an As dangling bond backed by one each of Al, Ga and In, with an S atom added, near the interface of Al2O3 on As-terminated In0.5Ga0.5As(001) (0.8 Å deep in In0.5Ga0.5As, measured from interface 2, its As-terminated (001) bottom face adjoining Al2O3) was studied in HISS (remark: one site in one model; a lower structure may be missing; the passivant also bonds to other atoms; a nearby site is lower; a lower state of another sort isn't counted; the same calculation in HSE06 missed its lab check), where its 0/-1 CTL relative to the In0.5Ga0.5As VBM equals 0.33 eV.
an In vacancy near the interface of pseudomorphic In0.5Ga0.5As on InP(001) (8.1 Å into the In0.5Ga0.5As from interface 1, at a site bonded to 4 As) was studied in HISS (remark: one site in one model; a metastable level in HSE06; the same calculation in HSE06 missed its lab check), where its -1/-2 CTL relative to the In0.5Ga0.5As VBM equals 0.54 eV.
a missing arsenic atom near the interface of In0.5Al0.5As coherently grown on In0.5Ga0.5As(001) (d_int = 9.5 Å in In0.5Ga0.5As (interface #2), 1NN shell: 2 Ga, 2 In) was studied in TASK (remark: one site in one model; one charge is only metastable; the defect moves or rebonds away from this site; not converged with the cell's size; the same calculation in HSE06 missed its lab check), where its -1/-3 CTL relative to the In0.5Ga0.5As VBM equals 1.03 eV and its -2/-3 CTL relative to the In0.5Ga0.5As VBM equals 0.96 eV.